DFT results

[CCSD(T)//ωB97X-D3(BJ)] the gas-phase dissociation Pd(allyl)F → PdF + allyl (remark: not checked against measurements): BDE at 0 K = 3.07 eV
[ωB97M-V//ωB97X-D3(BJ)] gas-phase dissociation InH3(NMe3) → InH3 + NMe3 (remark: not checked against measurements): BDE at 0 K = 0.92 eV
[PBE0-D3(BJ)//ωB97X-D3(BJ)] gas-phase dissociation n-C4F9 → C2F5 + C2F4, parent molecule: nonafluorobutyl radical (remark: not checked against measurements): BDE at 0 K = 1.48 eV
[PBE0-D3(BJ)//ωB97X-D3(BJ)] bond scission in a free Ir(O2CH)2 molecule to form Ir(O2CH) and O2CH (remark: not checked against measurements; a ground state's spin is unsure): BDE at 0 K = 4.93 eV
[ωB97M-V//ωB97X-D3(BJ)] the gas-phase dissociation Ru(PhEt) → Ru + PhEt, PhEt: ethylbenzene (remark: not checked against measurements; an atom's spin-orbit lowering may be too small): BDE at 0 K = 1.94 eV
[ωB97M-V//ωB97X-D3(BJ)] gas-phase dissociation Hf(EtCp)(NMe2)3 → Hf(EtCp)(NMe2)2 + NMe2 (remark: not checked against measurements): BDE at 0 K = 3.91 eV
[B2GP-PLYP-D3(BJ)//ωB97X-D3(BJ)] gas-phase bond fission of GaFBr2 yielding GaFBr + Br (remark: not checked against measurements): BDE at 0 K = 3.52 eV
[ωB97M-V//ωB97X-D3(BJ)] the gas-phase dissociation TiHCl3 → TiCl3 + H (remark: not checked against measurements): BDE at 0 K = 2.02 eV
[PBE0-D3(BJ)//ωB97X-D3(BJ)] the gas-phase dissociation W(C6H6)(CO)2 → W(CO)2 + C6H6 (remark: not checked against measurements): BDE at 0 K = 3.50 eV
[ωB97M-V//ωB97X-D3(BJ)] bond scission in a free TiF4(OH2) molecule to form TiF4 and H2O (remark: not checked against measurements): BDE at 0 K = 0.48 eV
[PBE0-D3(BJ)//ωB97X-D3(BJ)] the gas-phase dissociation BMe2(NCO) → BMe2 + NCO (remark: not checked against measurements): BDE at 0 K = 5.79 eV
[PBE0-D3(BJ)//ωB97X-D3(BJ)] gas-phase diatomic GeS dissociating to Ge + S (remark: not checked against measurements; an atom's spin-orbit lowering may be too small): BDE at 0 K = 5.56 eV
[r2SCAN-D4//ωB97X-D3(BJ)] the gas-phase dissociation InBr3(PMe3) → InBr2(PMe3) + Br (remark: not checked against measurements): BDE at 0 K = 3.47 eV
[PBE0-D3(BJ)//ωB97X-D3(BJ)] the gas-phase dissociation Al(SiMe3)Cl → AlCl + SiMe3 (remark: not checked against measurements): BDE at 0 K = 1.21 eV
[B2GP-PLYP-D3(BJ)//ωB97X-D3(BJ)] gas-phase bond fission of IF2 yielding IF + F (remark: not checked against measurements): BDE at 0 K = 2.06 eV
[PBE0-D3(BJ)//ωB97X-D3(BJ)] the gas-phase dissociation InCpMe → InMe + Cp (remark: not checked against measurements): BDE at 0 K = 1.21 eV